Computed values

Formula; Space group; Case; Functional; Remark; Result
bare cubic TaN(100), distorted; -; "N atom (in C6H18N3Sn; bonded to 2 C and Sn, and to Ta of the surface; one of 2 alike) of reacted Sn(NMe2)4 (split into C6H18N3Sn (on Ta) and C2H6N (on Ta)), coverage 0.65 per nm²"; r²SCAN on r²SCAN+rVV10 geometries; "the thin slab distorts; the surface is metastable, as it has a lower form; other products may be lower"; "Bader charge of N (ground state) -1.25 e; Bader charge of N (with the core hole, counting its charge) -1.20 e; adsorbate's gain of Bader electrons with the core hole (which overstates the charge transfer) 0.53; range of the initial-state N 1s shifts over the like atoms (highest less lowest) 0.14 eV"
hydroxylated monoclinic ZrO2(001), with 7.5 bridging OH per nm²; -; "N atom (in C6H18N3Zr; bonded to 2 C and Zr, and to Zr of the surface) of the adsorbed product of the step O-H* + Zr(NMe2)4 → O-Zr(NMe2)3* + HNMe2, coverage 0.93 per nm²"; r²SCAN on r²SCAN+rVV10 geometries; the product may have lower forms; "Bader charge of N (ground state) -1.29 e; Bader charge of N (with the core hole, counting its charge) -1.21 e; adsorbate's gain of Bader electrons with the core hole (which overstates the charge transfer) 0.20"
unpassivated diamond (100) 2×1 with symmetric dimers; -; "N atom (in C4H12NSi; bonded to 2 C and Si) of reacted SiMe3(NMe2) (split into C4H12NSi (on C) and CH3 (on C)), θ = 0.99 nm⁻²"; r²SCAN on r²SCAN+rVV10 geometries; other products may be lower; "Bader charge of N (ground state) -1.43 e; Bader charge of N (with the core hole, counting its charge) -1.31 e; adsorbate's gain of Bader electrons with the core hole (which overstates the charge transfer) 0.30"
hexagonal GaN; -; tin-magnesium pair (Sn_Ga–Mg_Ga), charge 0, atom: N with 2 Ga at 1.93 Å, 1 Sn at 2.01 Å and 1 Mg at 2.06 Å, 2.0 Å from the defect; DFT-r2SCAN; -; "Bader charge of N (ground state) -1.69 e; change in the Bader charge of N (from the perfect crystal) -0.08 e"
Si(100)-(2×1), with one F on each dimer atom; -; "N atom (in C2H6N; bonded to 2 C, and to Si of the surface) of reacted Sn(NMe2)4 (split into C6H18FN3Sn (with F from the slab, with no bond to the surface) and C2H6N (on Si)), coverage 0.85 per nm²"; r²SCAN on r²SCAN+rVV10 geometries; other products may be lower; "Bader charge of N (ground state) -1.54 e; Bader charge of N (with the core hole, counting its charge) -1.35 e; adsorbate's gain of Bader electrons with the core hole (which overstates the charge transfer) 0.23"
additional N atom in a-Ru70Ta30; -; in one cell, at the most stable site, with nearby atoms Ru 2.03, Ta 2.06, Ta 2.07, Ta 2.17, Ru 2.24 Å away; DFT-r2SCAN; a learned potential made the glass; "Bader charge of N -1.44 e; rough partial volume of N 4.0 Å³; largest displacement of a host atom (one of Ta) 0.69 Å"
2H-AlN; -; hafnium-gallium pair (Hf_Al–Ga_Al), defect charge of +1; DFT-r2SCAN; -; "Bader charge of N (one atom 4.3 Å from the defect's centre) -2.40 e; Bader charge of Al (mean over 4 atoms 4.5 Å from the defect's centre) 2.42 e"
bare β-Si3N4(10-10); -; "surface N atom (bonded to 2 Si, and to Si of the adsorbate; level with the adsorbate-free surface's top heavy atom) beside reacted SiMe3Cl (split into C3H9Si (on N) and Cl (on Si)), coverage 0.76 per nm²"; r²SCAN on r²SCAN+rVV10 geometries; other products may be lower; "Bader charge of N (ground state) -2.29 e; Bader charge of N (with the core hole, counting its charge) -1.72 e"
hydroxylated monoclinic HfO2(-111), with 2.3 terminal OH, 2.3 bridging OH and 2.3 H2O per nm²; -; "N atom (bonded to 2 C and Hf; N-C 1.44 to 1.46 Å, N-Hf 2.04 Å) of intact adsorbed Hf(NMe2)4, coverage 0.76 per nm²"; r²SCAN on r²SCAN+rVV10 geometries; "at best metastable, as a reacted form is lower; a bond of the surface opens"; "Bader charge of N (ground state) -1.30 e; Bader charge of N (with the core hole, counting its charge) -1.20 e; adsorbate's gain of Bader electrons with the core hole (which overstates the charge transfer) 0.11"
clean (111) surface of aluminum; -; N atom (bonded to 2 C and Hf, and to Al of the surface) of intact adsorbed HfCp(NMe2)3, θ = 0.91 nm⁻²; r²SCAN on r²SCAN+rVV10 geometries; -; Bader charge of N (ground state) -1.43 e
hydroxylated wurtzite ZnO(10-10), with 3.0 terminal OH, 3.0 bridging OH and 3.0 H2O per nm²; -; "N atom (in C6H18N3Sn; bonded to 2 C and Sn; one of 2 alike) of the adsorbed product of the step O-H* + Sn(NMe2)4 → O-Sn(NMe2)3* + HNMe2, coverage 0.75 per nm²"; r²SCAN on r²SCAN+rVV10 geometries; the product may have lower forms; "Bader charge of N (ground state) -1.29 e; Bader charge of N (with the core hole, counting its charge) -1.20 e; adsorbate's gain of Bader electrons with the core hole (which overstates the charge transfer) 0.15; range of the initial-state N 1s shifts over the like atoms (highest less lowest) 0.42 eV"
(111) face of TiN with NH filling all positions of the missing next nitrogen layer; -; "surface N atom (bonded to H and 3 Ti, and to Hf of the adsorbate; donating an H bond to Cl; 0.1 Å above the adsorbate-free surface's top heavy atom; one of 2 alike) beside intact adsorbed HfCl4, θ = 1.08 nm⁻²"; r²SCAN on r²SCAN+rVV10 geometries; an idealized termination; "Bader charge of N (ground state) -1.61 e; Bader charge of N (with the core hole, counting its charge) -1.41 e"
additional N atom in a-W2C; -; in one cell, at the highest saddle of the easiest endless path, with nearby atoms W 1.88, W 1.96, W 2.15, W 2.16 Å away; DFT-r2SCAN; a learned potential made the glass; "Bader charge of N -1.43 e; rough partial volume of N 8.3 Å³; largest displacement of a host atom (one of W) 0.32 Å"
bare InP(110); -; "N atom (in N2, which has no bond to the surface; bonded to N; one of 2 alike) of reacted N2O (split into N2 (with no bond to the surface) and O (on P)), coverage 0.68 per nm²"; r²SCAN on r²SCAN+rVV10 geometries; "other products may be lower; less sure, as electrons probably drifted into a level that the hole pulls down; a charge-transfer final state, so the main line may lie higher"; "Bader charge of N (with the core hole, counting its charge) -0.55 e; adsorbate's gain of Bader electrons with the core hole (which overstates the charge transfer) 0.66"
clean (110) surface of molybdenum; -; "N atom (bonded to H, C and Si, and to Mo of the surface; one of 2 alike) of intact adsorbed SiH2(NHtBu)2, θ = 0.65 nm⁻²"; r²SCAN on r²SCAN+rVV10 geometries; at best metastable, as a reacted form is lower; "Bader charge of N (ground state) -1.51 e; Bader charge of N (with the core hole, counting its charge) -1.38 e; adsorbate's gain of Bader electrons with the core hole (which overstates the charge transfer) 0.61"
clean Ge(100)-p(2×2) with buckled dimers; -; N atom (bonded to 2 C and Zr) of intact adsorbed ZrCp(NMe2)3, θ = 0.78 nm⁻²; r²SCAN on r²SCAN+rVV10 geometries; -; Bader charge of N (ground state) -1.28 e
clean NiSi(010) surface (indexed in Pnma with b as the shortest axis); -; N atom (bonded to 2 C and Zr) of intact adsorbed ZrCp(NMe2)3, θ = 0.44 nm⁻²; r²SCAN on r²SCAN+rVV10 geometries; "the thin slab distorts; the surface is metastable, as it has a lower form; partly dissociated, with a bond stretched by over 18%"; "Bader charge of N (ground state) -1.24 e; Bader charge of N (with the core hole, counting its charge) -1.19 e; adsorbate's gain of Bader electrons with the core hole (which overstates the charge transfer) 0.65"
α-cristobalite SiO2(101) surface with 4.9 single silanol groups per nm²; -; "N atom (in ClH3NSi; bonded to 2 H and Si; accepting an H bond from O, donating an H bond to O) of the adsorbed product of the step O-SiHCl2* + NH3 → O-SiHCl(NH2)* + HCl (earlier: SiHCl3 binds at O-H and loses Cl as HCl), θ = 0.61 nm⁻²"; r²SCAN on r²SCAN+rVV10 geometries; the product may have lower forms; "Bader charge of N (ground state) -1.63 e; Bader charge of N (with the core hole, counting its charge) -1.38 e; adsorbate's gain of Bader electrons with the core hole (which overstates the charge transfer) 0.13"
hexagonal HfB2; P6/mmm, #191; one N atom captured by the Hf monovacancy, N adjacent to 2 B; DFT-r2SCAN; -; "Bader charge of N -1.93 e; Bader volume of N 11.8 Å³"
bare Ir(111); -; "N atom (in C8H24N4Ta; bonded to 2 C and Ta; one of 2 alike) of the adsorbed product of the step Ta(NMe2)5 → Ta(NMe2)4* + NMe2*, coverage 0.98 per nm²"; r²SCAN on r²SCAN+rVV10 geometries; the product may have lower forms; "Bader charge of N (ground state) -1.25 e; range of the initial-state N 1s shifts over the like atoms (highest less lowest) 0.15 eV"
h-BN; P63/mmc; B on N's site next to N on B's site, at the measured lattice, charge 0, atom: N with 2 B at 1.34 to 1.47 Å and 1 N at 1.43 Å, part of the defect; DFT-r2SCAN; the vacancy's electrons may be shared out unevenly; "Bader charge of N (ground state) -1.45 e; change in the Bader charge of N (from the perfect crystal) 0.77 e"
hydroxylated hexagonal La2O3(0001) with a surface OH concentration of 10.0 × 10¹⁴ cm⁻²; -; "N atom (in C6H18N3Ta; bonded to 2 C and Ta; N-C 1.44 to 1.45 Å, N-Ta 2.04 Å) of the adsorbed product of the step O-H* + O-Ta(NMe2)4* → (O)2Ta(NMe2)3* + HNMe2 (earlier: Ta(NMe2)5 binds at O-H and loses NMe2 as HNMe2), θ = 0.83 nm⁻²"; r²SCAN on r²SCAN+rVV10 geometries; "one of several forms of this termination; the surface is metastable, as it has a lower form; the product may have lower forms"; Bader charge of N (ground state) -1.27 e
a-Al2O3 functionalized with OH at 7.2 groups/nm²; -; N atom (bonded to 2 C and Zr) of intact adsorbed ZrCp(NMe2)3, θ = 0.45 nm⁻²; r²SCAN on r²SCAN+rVV10 geometries; "one small patch, and a learned potential made the glass; the surface is metastable, as it has a lower form; at best metastable, as a reacted form is lower; a bond of the surface opens"; "Bader charge of N (ground state) -1.27 e; Bader charge of N (with the core hole, counting its charge) -1.20 e; adsorbate's gain of Bader electrons with the core hole (which overstates the charge transfer) 0.09"